First-principles data

When an extra Cu atom in amorphous LaAlO3 (charge +1, mean over cells' lowest sites) is calculated with r2SCAN meta-GGA (remark: a learned potential made the glass), the atoms-in-molecules (AIM) charge on Cu is 0.57 e and the M_tot is 0 μB.
We ran r2SCAN meta-GGA on Cu_i in amorphous Si4O5N2 (charge state +2, averaged over the lowest-energy site in each cell) (remark: a learned potential made the glass) and found that its atoms-in-molecules (AIM) charge on Cu is 0.98 e and its M_tot is 1 μB.
We ran r2SCAN meta-GGA on Cu_i diffusion in iridium oxide in #136 (remark: a structure wasn't relaxed in its final electronic state) and found that its QTAIM charge of Cu in the ground-state configuration is 0.90 e, its magnetic moment of Cu in the lowest-energy state is 0.0 μB, its defect relaxation volume in the ground state is 9.6 Å^3, its shortest Cu-O distance in the lowest-energy state is 1.96 Å and its shortest Cu-Ir distance in the lowest-energy state is 2.49 Å.
We ran r2SCAN meta-GGA on Cu_i in amorphous Ta39Al14N47 (initially placed in the largest voids and relaxed, averaged over sites) (remark: a learned potential made the glass) and found that its Cu Bader charge in the transition state for the lowest-barrier migration hop is -0.04 e, its volume enclosed by the zero-flux surfaces around Cu at the lowest-barrier hop's saddle point is 13.0 Å^3, its magnetic moment of Cu at the saddle point of the jump with the lowest migration barrier is 0.0 μB and its nearest-neighbor distance of Cu at the saddle point of the lowest-barrier hop is 2.05 Å.
We ran r2SCAN meta-GGA on the H interstitial (H_i) in cuprite (cuprous oxide) (charge state +1) and found that its Bader charge of one Cu atom 5.6 Å from the defect center is 0.55 e.
We ran r2SCAN meta-GGA on an extra Cu atom in amorphous Na2Si2O5 (charge 0, mean over cells' lowest sites) (remark: a learned potential made the glass; charge or spin leaves the guest in some cells) and found that its atoms-in-molecules (AIM) charge on Cu is 0.25 e and its M_tot is 1 μB.
When a surface Cu atom (bonded to 9 Cu, and to Ru of the adsorbate; 0.1 Å above the adsorbate-free surface's top heavy atom; one of 3 alike) beside the adsorbed product of the step RuCp2 → Ru(C5H5)* + C5H5* on clean Cu(111) surface (adsorbate coverage of 1.14 per nm²) is calculated with r2SCAN on r2SCAN+rVV10 geometries (remark: the product may have lower forms), the atoms-in-molecules (AIM) charge on Cu in the ground state is -0.03 e, the Bader charge on Cu in the core-hole state, including the charge of the hole is 0.47 e and the highest minus lowest initial-state Cu 2p3/2 core-level shift (CLS) among like atoms is 0.33 eV.
We ran r2SCAN meta-GGA on vacancy-mediated migration of Cu in tantalum diboride in #191 (Ta-site substitutional–vacancy pair, vacancy also on the Ta site) and found that its QTAIM (Bader) net atomic charge of Cu at the saddle point is 0.24 e, its local magnetic moment on Cu in the transition state is 0.0 μB, its transition-state relaxation volume is 1.7 Å^3, its minimum Cu-B distance at the transition state is 2.09 Å and its minimum Cu-Ta distance at the transition state is 2.61 Å.